DFT results

| crystal | case | functional | net Bader charge on Sr in the ground state [e] |
|---|---|---|---|
| baddeleyite (zirconia) | titanium replacing zirconium adjacent to strontium replacing zirconium (Ti_Zr–Sr_Zr), charge -2, atom: Sr with 7 O at 2.29 to 2.51 Å, part of the defect | r2SCAN meta-GGA | 1.59 |
| m-hafnium oxide | strontium replacing hafnium adjacent to fluorine replacing oxygen (Sr_Hf–F_O), charge -1, on the O site with 3 Hf at 2.04 to 2.14 Å, atom: Sr with 6 O at 2.27 to 2.44 Å and 1 F at 2.30 Å, part of the defect | r2SCAN meta-GGA | 1.59 |